First-principles data

Task: estimate the r²SCAN result for an In atom (bonded to 6 O; to 5 O without the defect; 3.83 Å from the defect) at interstitial H (charge -1; as H on metal; nearest metals Ga at 1.7 Å, Zn at 1.8 Å, Zn at 2.1 Å, Zn at 3.3 Å and Ga at 3.7 Å) in amorphous InGaZnO4 with a low mass density of 5.53 g cm⁻³ (remark: such values missed their lab check, which had only other elements; a learned potential made the glass; usually not the lowest form at this charge; includes a lasting rearrangement of the glass; the sign means little, as η is near 1).
Answer: quadrupole coupling C_Q of ¹¹⁵In -241 MHz and field-gradient asymmetry η 0.90

Task: estimate the HSE06 ΔSCF on r2SCAN+rVV10 geometries result for a Cl atom (in Cl5Si2; bonded to Si; Cl-Si 2.04 Å; one of 2 alike) of reacted Si2Cl6 (split into Cl5Si2 (on Hf and O) and Cl (on Hf)) on hydroxylated monoclinic HfO2(-111) surface (2.3 terminal OH/nm², 2.3 bridging OH/nm²) (θ = 0.76 nm⁻²) (remark: its lab check passed, but had no case like this; other products may be lower).
Answer: core-level Cl 2p3/2 binding energy (from the vacuum level of the adsorbate-free surface, calibrated to one measured line) 204.60 eV

Q: What does rev-vdW-DF2//r2SCAN+rVV10 give for SiMe3(OH) adsorbed on α-quartz SiO2(0001) with 9.7 geminal silanols per nm² (adsorbed without dissociation, 0.70/nm²) (remark: the same calculation in r2SCAN+rVV10 missed its lab check)?
A: The adsorption energy (negative if bound) is -0.72 eV.

Task: estimate the r2SCAN+rVV10 result for the reaction [C4H9S]* + MoCl5 → Cl* + [C4H9S]MoCl4 at a full inhibitor layer of butanethiol (bound by BuSH → C4H9S* + ½ H2; 5.7 per nm²) on bare Ru(0001) (1.57 nm² cell).
Answer: reacting Mo-S distance at the transition state 3.02 Å, reacting Mo-Cl distance at the transition state 2.41 Å and reacting Cl-Ru distance at the transition state 3.78 Å